Simulation summary

With r²SCAN+rVV10 with HSE06 band edges, we obtain for tetragonal copper indium diselenide (110) covered by tetragonal thorium oxyselenide (001) a hole barrier from the film into the substrate of -0.727 eV and an electron barrier from the substrate into the film of -0.157 eV.

With r²SCAN+rVV10, we obtain for a film of bcc tantalum(110) on tetragonal lutetium phosphate (110) a minimum distance across the interface d_min of 2.15 Å and a potential step due to the interface dipole of 1.32 eV.

With r²SCAN+rVV10, we obtain for a film of cubic SrPd₂(111) on hexagonal tungsten diselenide (0001) a minimum distance across the interface d_min of 2.70 Å and a potential step due to the interface dipole of -1.22 eV.

With r²SCAN+rVV10, we obtain for a film of hexagonal magnesium(0001) on C15 PrMg₂(111) a W_sep of 1.59 J/m^2, a minimum distance across the interface d_min of 3.07 Å and a contact potential of 0.611 eV.

Calculations on orthorhombic bismuth metasilicate (110) covered by cubic lanthanum monoselenide (100) with r²SCAN+rVV10 with HSE06 band edges (remark: this method failed a lab check: a barrier's change between two metals on one substrate) yield a Schottky barrier height for electrons of 0.371 eV and a Schottky barrier height for holes of 3.37 eV.

With HSE06 with spin–orbit coupling, we obtain for an InSb₀.₃₁₂₅P₀.₆₈₇₅/AlAs₀.₁₂₅P₀.₃₇₅Sb₀.₅ heterostructure grown on InP(001) an electron barrier from the first layer into the second layer of 0.420 eV, a hole barrier from the first layer into the second layer of 0.438 eV and a computed energy gap of the second layer of 1.43 eV.

With r²SCAN+rVV10, we obtain for LaCuSb₂ in P4/nmm a mean atomic volume of 24.7 Å3/atom.

With r²SCAN+rVV10 with HSE06 band edges, we obtain for hexagonal aluminum nitride (10-10) covered by orthorhombic SrSi₆N₈(100) a hole barrier from the film into the substrate of 1.19 eV and an electron barrier from the substrate into the film of -0.0175 eV.

Calculations on a film of bcc tantalum(100) on scheelite calcium tungstate (001) with r²SCAN+rVV10 yield a minimum distance across the interface d_min of 1.96 Å and a potential step due to the interface dipole of 0.533 eV.

Calculations on the Be₃Nb/a-ZrO₂ interface with r2SCAN meta-GGA (remark: a learned potential made the glass; this method failed a lab check: effective work function on HfO₂) yield a WF_eff of 3.85 eV.

With r²SCAN+rVV10, we obtain for a film of cubic strontium oxide (100) on trigonal Hf₂N₂S(0001), lattice match 2 a W_sep of 1.04 J/m^2, a minimum distance across the interface d_min of 1.99 Å and a potential step due to the interface dipole of -3.43 eV.

With r²SCAN+rVV10, we obtain for a film of cubic YMg(100) on cubic barium oxide (100), lattice match 2 (remark: this method failed a lab check: work of separation) a W_sep of 1.03 J/m^2.